DFT results

VASP (PBE+U) gives a layer of Ga17In19N36 6 nm thick containing strontium impurities a defect level position above E_v of 0.7611 eV.
VASP (HSE06 on PBE+U geometries) gives a layer of Al9Ga14In13N36 10 nm thick containing beryllium impurities a defect level position above E_v of 0.8593 eV, a common logarithm of the Shockley–Read–Hall recombination lifetime of -6.41 s and a log10 of the internal quantum efficiency (IQE) at 10 A/cm² of 1.87 %.
VASP (PBE+U) predicts that a layer of Ga20In16N36 5 nm thick containing strontium impurities has a defect level position above E_v of 0.7507 eV, a capture barrier for electrons of 0.219 eV and a common logarithm of the Shockley–Read–Hall recombination lifetime of -7.25 s.